* Cs2Sn2O3 (space group R-3m, rhombohedral): r2SCAN meta-GGA shear modulus 20 GPa, Young modulus 47 GPa
* Re2IrAl2 (space group I4/mmm, tetragonal): r2SCAN meta-GGA shear modulus 152 GPa, Young modulus 383 GPa
* Ti5HgB8 (space group P-6m2, hexagonal): r2SCAN meta-GGA shear modulus 148 GPa, Young modulus 360 GPa
* LiBa2Bi (space group Fm-3m, cubic): r²SCAN+rVV10 shear modulus 13 GPa, Young modulus 34 GPa
* LiSrO (space group P4/nmm, tetragonal): DFT (PBEsol) shear modulus 27 GPa, Young modulus 68 GPa
* SrCu2O3 (space group Cmmm, orthorhombic): r²SCAN+U+rVV10 shear modulus 52 GPa, Young modulus 136 GPa
* SmBi (space group Fm-3m): r2SCAN meta-GGA shear modulus 35 GPa, Young modulus 87 GPa
* CaAg2 (space group Imma, orthorhombic): DFT (PBEsol) shear modulus 18 GPa, Young modulus 49 GPa